Si0.5Ge0.5(100), with OH on each dimer's Si and H on its Ge, on alternate sides of the row, recoil ejection of GeH from the surface, kick along the outward normal to the group GeH as a whole, which has 1 Ge-Ge and 2 Ge-Si bonds to the surface and whose Ge lies 2.12 Å below the highest atom, 1.22 nm² cell at 0 K by DFT-r2SCAN (remark: not checked against measurements) => unrelaxed removal energy of neutral GeH (all atoms fixed) 6.07 eV
silicon, Ga on a lattice site complexed with C in an interstitial position, charge 0, C2v symmetry, local vibrational mode: the 2nd highest of 2, mainly a stretch of Ga-C by HSE06 at r²SCAN's lattice => harmonic wavenumber for a supercell of 64 lattice sites with single-k-point sampling 662 cm^-1
SiHN(CH₃)₂* dissociation into N(CH₃)₂* + SiH* on the silicon-terminated (210) surface of HfSi (b < c < a setting) by RPBE//rev-vdW-DF2 => transition-state energy relative to the adsorbed reactant 0.92 eV
gaseous ZnMe(OSiH3), name: methyl(siloxo)zinc by B2GP-PLYP-D3(BJ)//ωB97X-D3(BJ) (remark: not checked against measurements) => vertical ionisation energy (VIE) 10.56 eV, adiabatic ionization potential 9.96 eV, EA_ad 0.04 eV, vertical detachment energy (VDE) of the anion 1.06 eV